compound & space group & system & theory & remark & ¹³C isotropic hyperfine parameter a_iso [MHz] & dipolar ¹³C hyperfine coupling constant T (A∥ = a_iso + 2T) [MHz] \\
\hline
4H-silicon carbide & P63mc, No. 186 & Si-on-C antisite defect (SiC), 4H polytype, charge +1, spin 1/2, on the quasi-cubic site of C, about C1 symmetry, nucleus: C with 4 Si at 1.87 to 1.91 Å, 3.11 Å from the atom with the most spin, mean of 2 alike & r2SCAN on HSE06 geometries & in a test radical the isotropic part was over 25% off the all-electron value & 23.3 & 11.8 \\